ScHf3O2S2 (P3m1, no. 156), constrained to the ScHf3C2S2 lattice by HSE12s → DOS within ~0.2 eV of EF 0.501 states/eV per atom
scandium monotelluride (ScTe) (P-6m2, no. 187) by DFT (PBEsol) → heat of formation -1.16 eV/atom
InGaS3 (Cmc21, no. 36), -3% axial strain in the [100] direction by r2SCAN+D3(BJ) → distance from sulfur to the furthest atom in its first coordination sphere 2.651 Å, ⟨ε⊥⟩ 0.951 %
In2GaTe3 (P-3m1, no. 164), (0001) biaxial strain, ε = +2% by HSE06 hybrid DFT → calculated band-gap energy 0.00 eV
WPt3 (I4/mmm, no. 139) by DFT (PBEsol) → DOS within ~0.2 eV of EF 0.692 states/eV per atom, Fermi velocity averaged over the Fermi surface 4.216 10⁵ m/s, free-carrier plasma energy averaged over all directions 5.104 eV, in-plane Drude plasma frequency 5.566 eV, Drude plasma energy ħω_p along the c axis 4.024 eV, direction-averaged ρλ 9.300 10⁻¹⁶ Ω m²
VMoN (P4/nmm) by r2SCAN meta-GGA → volume per atom 11.0 Å3/atom
Nb3Mo2Pd (P4/mmm, no. 123) by DFT (PBEsol) (remark: without LO-TO splitting) → highest Γ-point phonon frequency 248 cm^-1
silica (SiO2) (P6322, no. 182), [11-20]–[1-100] shear strain: +3.38% by r2SCAN+D4 → strain-induced change in total energy 0.555 meV per atom, shearing stress 1.025 GPa